{"formula": "(Al, Sb) co-doped anatase TiO2 (1 Al_Ti + 1 Sb_Ti in 8 f.u.)", "case": "most stable ordering identified (P-42m), optimized at zero stress, undistorted anatase axes labeled so that a ≤ b", "xc": "PBEsol on r2SCAN+rVV10 geometries", "remark": "this method missed its lab check", "a-axis high-frequency permittivity ε∞": 5.98, "ε^∞_bb": 5.98, "high-frequency dielectric constant along c": 5.58}
{"formula": "rutile TiO2 with 1 Y for Ti and 1 P for Ti in 8 formula units", "case": "lowest arrangement found, stress-free, space group P1, the ideal rutile cell's axes a ≤ b", "xc": "DFT (LDA)", "remark": "the same calculation in PBEsol on the r2SCAN+rVV10 structure missed its lab check", "a-axis high-frequency permittivity ε∞": 5.61, "ε^∞_bb": 5.86, "high-frequency dielectric constant along c": 6.49}